Calculated properties

- hydroxylated alpha-phase Al2O3 (0001) with 15.3 × 10¹⁴ bridging OH groups per cm², Al atom (bonded to F and 2 C, and to O of the surface) of intact adsorbed AlMe2F, coverage 0.73 per nm²: PBEsol ΔSCF on r2SCAN+rVV10 geometries (remark: its lab check passed, but had no case like this) binding energy offset of the aluminum 2p3/2 photoemission peak from the substrate's own peak 0.31 eV
- clean (110) surface of NiAl, surface Al atom (bonded to 6 Ni and 2 Al, and to N of the adsorbate; 0.6 Å above the adsorbate-free surface's top heavy atom) beside intact adsorbed HfCp(NMe2)3, coverage 1.08 per nm²: r2SCAN ΔSCF on r2SCAN+rVV10 geometries (remark: its lab check passed, but had no case like this) binding energy offset of the aluminum 2p3/2 photoemission peak from the substrate's own peak 0.30 eV, initial-state contribution to the Al 2p3/2 core-level shift relative to the substrate peak 0.45 eV, relaxation contribution to the Al 2p3/2 chemical shift with respect to the substrate peak -0.15 eV